With the Bethe-Salpeter equation for an X-ray absorption spectrum (on r2SCAN's bands), we obtain for MgHfN2 in I41/amd a cross-section at the first peak of the N K edge by the Bethe-Salpeter equation of 1.22 Mb.
Calculations on Sr2Si5N8 in Pmn21 with the Bethe-Salpeter equation for an X-ray absorption spectrum (on r2SCAN's bands) (remark: at one of N's 6 sites) yield a cross-section at the first peak of the N K edge by the Bethe-Salpeter equation of 1.61 Mb.
Calculations on KC3O5N4H in P-1 with the Bethe-Salpeter equation for an X-ray absorption spectrum (on r2SCAN's bands) yield a cross-section at the first peak of the N K edge by the Bethe-Salpeter equation of 3.22 Mb.
With the Bethe-Salpeter equation for an X-ray absorption spectrum (on r2SCAN's bands), we obtain for ZnAl2GeN4 in I-42m a cross-section at the first peak of the N K edge by the Bethe-Salpeter equation of 2.84 Mb.